Simulation summary

[r²SCAN] In-doped ZnTe (F-43m, 2.8×10²⁰ cm⁻³, 1.56% of Zn sites substituted), neutral dopants in a periodic supercell, lattice constants fixed at the undoped r2SCAN+rVV10 values, without SOC (remark: not checked against measurements; its carriers are neither clearly free nor bound): CB group velocity divided by that of the pristine host, corrected for supercell folding and taken at the level one electron per impurity atom would reach = 0.99, Bloch spectral weight of the unfolded CB where EF would lie if each dopant donated one electron = 90 %, relative In weight in conduction-band states at the one-electron-per-dopant filling level = 0.7 %, conduction-band character from the original atom on the dopant site before substitution, at the one-electron-per-dopant Fermi level = 0.8 %
[TASK on r²SCAN geometries] wz-CdSe (P6_3mc) with 1.39% I substitution on the Se sublattice, 2.4×10²⁰ cm⁻³, neutral dopants in a periodic supercell, lattice constants fixed at the undoped r2SCAN+rVV10 values, without SOC (remark: not checked against measurements): doped-to-undoped band velocity ratio at the Fermi surface, corrected for supercell band folding = 1, retained spectral weight (unfolded band, Fermi surface) = 99 %, projection of the band onto I atoms at the Fermi surface = 0.5 %, pre-doping band weight on the replaced atom at EF = 0.6 %
[LAK on r²SCAN+rVV10 geometries] γ-InSe in space group R3m with As on 6.25% of its Se sites, N(As) = 1.1×10²¹ cm⁻³, bulk, neutral dopants in a periodic supercell, site with 3 In neighbors below the layer midplane (along z), pristine r2SCAN+rVV10 lattice constants, 3m site symmetry, SOC neglected (remark: not checked against measurements; another form is close in energy, and other methods may prefer it; the mass is rough, as the band is strongly mixed): doped-to-undoped band velocity ratio at the Fermi surface, corrected for supercell band folding = 0.95
[LAK on r²SCAN geometries] Be-substituted 3C-SiC (F-43m, 1.56% of the Si sublattice, dopant concentration 7.6×10²⁰ cm⁻³), periodic dopant array, charge state q = 0, cell fixed to the undoped r2SCAN lattice, local symmetry 3m, no SOC (remark: not checked against measurements; another form is close in energy, and other methods may prefer it; the mass is rough, as the band is strongly mixed): doped-to-undoped band velocity ratio at the Fermi surface, corrected for supercell band folding = 0.85
[r²SCAN] rutile GeO2 (P42/mnm) with F on 3.12% of the O sites (2.2×10²¹ cm⁻³), periodic array of neutral dopants, at the undoped r2SCAN lattice, no spin-orbit coupling (remark: not checked against measurements): doped-to-undoped band velocity ratio at the Fermi surface, corrected for supercell band folding = 0.99, retained spectral weight (unfolded band, Fermi surface) = 97 %, projection of the band onto F atoms at the Fermi surface = 1.3 %, pre-doping band weight on the replaced atom at EF = 1.5 %
[LAK on r²SCAN geometries] InN:O (P6_3mc, N_O = 4.5×10²⁰ cm⁻³, substitutional on 1.39% of the N sublattice), periodic neutral impurities, r2SCAN lattice of the undoped host, spin-orbit coupling neglected (remark: not checked against measurements): doped-to-undoped band velocity ratio at the Fermi surface, corrected for supercell band folding = 0.99, retained spectral weight (unfolded band, Fermi surface) = 98 %, projection of the band onto O atoms at the Fermi surface = 0.8 %, pre-doping band weight on the replaced atom at EF = 0.8 %
[TASK on r²SCAN geometries] Ga-doped InP (F-43m, 6.1×10²⁰ cm⁻³, 3.12% of In sites substituted), neutral dopants in a periodic supercell, lattice constants fixed at the undoped r2SCAN+rVV10 values, without SOC (remark: not checked against measurements): CB group velocity divided by that of the pristine host, corrected for supercell folding and taken at the level one electron per impurity atom would reach = 0.99, Bloch spectral weight of the unfolded CB where EF would lie if each dopant donated one electron = 99 %, relative Ga weight in conduction-band states at the one-electron-per-dopant filling level = 1.8 %, conduction-band character from the original atom on the dopant site before substitution, at the one-electron-per-dopant Fermi level = 1.7 %
[r²SCAN] Be-substituted SiGe (F-43m, Ge-site dopant fraction 6.25%, dopant concentration 1.5×10²¹ cm⁻³), periodically doped ordered alloy, neutral impurities, r2SCAN cell parameters from before doping, excluding SOC (remark: not checked against measurements): doped-to-undoped band velocity ratio at the Fermi surface, corrected for supercell band folding = 0.99, retained spectral weight (unfolded band, Fermi surface) = 82 %, projection of the band onto Be atoms at the Fermi surface = 3.8 %, pre-doping band weight on the replaced atom at EF = 3.7 %
[HSE06 on r²SCAN+rVV10 geometries] silicon-doped 2H-MoSe2 (P63/mmc) at a doping level of 6.7×10²⁰ atoms/cm³ (2.08% Se-site substitution), layered bulk, neutral dopants in a periodic supercell, undoped r2SCAN+rVV10 lattice parameters, without SOC (remark: not checked against measurements): band velocity relative to the undoped band's, corrected for the dopant array's band folding, valence band, at the level one hole per dopant would reach = 0.82, fraction of spectral weight preserved in the unfolded valence band at the energy that one hole per impurity atom would reach = 81 %, Si character of the VB at the one-hole-per-dopant Fermi level = 0.8 %, undoped valence-band weight on the to-be-substituted atom at EF for a hole density equal to the dopant density = 0.5 %
[HSE06 on r²SCAN geometries] InAlP2 (P-4m2) containing 1.4×10²¹ Zn atoms/cm³ in place of 12.5% of the In atoms, periodically doped ordered alloy, neutral impurities, r2SCAN cell parameters from before doping, excluding SOC (remark: not checked against measurements): doped-to-undoped band velocity ratio at the Fermi surface, corrected for supercell band folding = 1.02, retained spectral weight (unfolded band, Fermi surface) = 91 %, projection of the band onto Zn atoms at the Fermi surface = 4.1 %, pre-doping band weight on the replaced atom at EF = 2.2 %
[HSE06 on r²SCAN geometries] ZnO (P63mc) at a doping level of 1.2×10²¹ cm⁻³ (2.78% substitution of Zn by Pb), periodic neutral impurities, r2SCAN lattice of the undoped host, spin-orbit coupling neglected (remark: not checked against measurements): CB group velocity divided by that of the pristine host, corrected for supercell folding and taken at the level one electron per impurity atom would reach = 0.92, Bloch spectral weight of the unfolded CB where EF would lie if each dopant donated one electron = 81 %, relative Pb weight in conduction-band states at the one-electron-per-dopant filling level = 3.6 %, conduction-band character from the original atom on the dopant site before substitution, at the one-electron-per-dopant Fermi level = 1.3 %
[r²SCAN] Zn2SnO4 (P4122) with 25% Ce substitution for Sn (3.1×10²¹ cm⁻³), periodic neutral impurities, r2SCAN lattice of the undoped host, spin-orbit coupling neglected (remark: not checked against measurements): CB group velocity divided by that of the pristine host, corrected for supercell folding and taken at the level one electron per impurity atom would reach = 1.06, Bloch spectral weight of the unfolded CB where EF would lie if each dopant donated one electron = 81 %, relative Ce weight in conduction-band states at the one-electron-per-dopant filling level = 2.5 %, conduction-band character from the original atom on the dopant site before substitution, at the one-electron-per-dopant Fermi level = 5.5 %